Simulation summary

PET-OMAD-S (machine-learned potential) run on Li2SrBr4 (C2/m, No. 12) finished: atomic volume = 29.8 Å³ per atom
r²SCAN+SOC run on MoIr3Al2 (P4/mmm, No. 123) finished: atomic volume = 13.8 Å³ per atom
hybrid DFT (HSE06) run on NaGeSb (P63mc, No. 186) finished: atomic volume = 28.0 Å³ per atom
DFT (LDA) run on Mg2PbI6 (C2/m, No. 12) finished: harmonic average of the effective mass of holes over crystal directions = 0.759 mₑ
DFT (LDA) run on HfTiAuCu (P4mm) finished: atomic volume = 15.9 Å³ per atom
hybrid DFT (HSE06) run on Ti2RuZn (P4/mmm, No. 123), -2% [001] uniaxial strain finished: frequency of the lowest Γ-point optical mode (negative values denote imaginary frequencies) = 162.1 cm-1
HSEsol run on WHfTaC3 (Imm2, No. 44) finished: density of states N(E) averaged over approximately E_F ± 0.2 eV = 0.271 states/eV per atom
GW (G₀W₀@r²SCAN) run on Cu2InBSe4 (I-4, No. 82) finished: computed E_g^dir = 1.292 eV
hybrid DFT (HSE06) run on RuGaGe (F-43m, No. 216) finished: frequency of the lowest Γ-point optical mode (negative values denote imaginary frequencies) = 175.3 cm-1
hybrid DFT (HSE06) run on Rb2SF4Cl2 (I4/m) finished: computed band gap E_g = 3.09 eV
hybrid DFT (HSE06) run on TiRhPtIn (I-4m2, No. 119) (remark: doubtful: it includes the strain energy of another functional's geometry) finished: E_form = -0.91 eV/atom
r²SCAN+rVV10 run on NaAlHf2O6 (R3) (remark: doubtful) finished: harmonic average of the effective mass of holes over crystal directions = 3.241 mₑ